Simulation summary

We ran r²SCAN with HSE06's shift on amorphous 75SiO2·25La2O3 (remark: a learned potential made the glass) and found that its RI at 633 nm is 1.758.
When a-Ge38Te25Se23S14 is calculated with r²SCAN with HSE06's shift (remark: a learned potential made the glass; this method failed a lab check: Tauc gap, between like materials), the calculated Tauc gap is 0.770 eV.
We ran r2SCAN meta-GGA on amorphous As50Ge20Se30 (remark: a learned potential made the glass) and found that its ε(0) is 13.7.
When amorphous 54SiO2·29ZnO·17GeO2 is calculated with r²SCAN with HSE06's shift (remark: a learned potential made the glass), the calculated Tauc gap is 4.63 eV and the RI at 633 nm is 1.582.
When amorphous 58.7Al2O3·41.3HfO2 is calculated with r²SCAN with HSE06's shift (remark: a learned potential made the glass), the calculated Tauc gap is 5.86 eV and the RI at 633 nm is 1.802.
We ran a learned potential on a-Ga11Ge8Te58.3S22.7 and found that its mass density is 4.918 g/cm^3, its atomic number density is 31.12 atoms/nm³ and its mean coordination number is 2.612.
When amorphous 67.5TiO2·32.5Al2O3 is calculated with r²SCAN with HSE06's shift (remark: a learned potential made the glass), the calculated Tauc gap is 4.14 eV and the RI at 633 nm is 2.103.
We ran r²SCAN+rVV10 on amorphous Zn57Sn25Ga18 oxide (remark: a learned potential made the glass) and found that its mass density is 5.978 g/cm^3, its tensile modulus is 107 GPa, its average cation coordination is 4.80, its average bond length is 2.002 Å and its formation energy E_f is -1.72 eV/atom.
When amorphous 87.6SiO2·6.7P2O5·5.6Y2O3 is calculated with r²SCAN+rVV10 (remark: a learned potential made the glass), the mass density is 2.570 g/cm^3, the tensile modulus is 71.7 GPa, the average cation coordination is 4.18, the average bond length is 1.702 Å and the formation energy E_f is -2.97 eV/atom.
When a-Si42C58 (2.342 g/cc) is calculated with r²SCAN+rVV10 (remark: a learned potential made the glass), the average bond length is 1.869 Å, the formation energy E_f is 0.426 eV/atom and the P is -7.9 GPa.
When amorphous Si78Y9Ca7Sr6 oxynitride with 17% N is calculated with r²SCAN with HSE06's shift (remark: a learned potential made the glass), the calculated Tauc gap is 5.44 eV and the RI at 633 nm is 1.638.
When amorphous 38.9HfO2·32.2TiO2·11.1Al2O3·17.8SiO2 is calculated with r²SCAN+rVV10 (remark: a learned potential made the glass), the mass density is 5.584 g/cm^3, the tensile modulus is 125 GPa, the average cation coordination is 5.45, the average bond length is 1.952 Å and the formation energy E_f is -3.35 eV/atom.
When a-Si76H24 (2.041 g/cc) is calculated with r²SCAN+rVV10 (remark: a learned potential made the glass), the tensile modulus is 81.6 GPa, the mean coordination number is 3.99, the average bond length is 2.351 Å, the formation energy E_f is 0.213 eV/atom and the P is 0.79 GPa.
We ran r2SCAN meta-GGA on amorphous 50Ta2O5·50Y2O3 (remark: a learned potential made the glass) and found that its ε(0) is 20.2.
When a-Ge40Te37Se23 is calculated with r²SCAN with HSE06's shift (remark: a learned potential made the glass), the RI at 1550 nm is 4.023.
When amorphous 33.3Ta2O5·29.3Al2O3·24.4ZrO2·13SiO2 is calculated with r²SCAN with HSE06's shift (remark: a learned potential made the glass), the calculated Tauc gap is 5.02 eV and the RI at 633 nm is 1.941.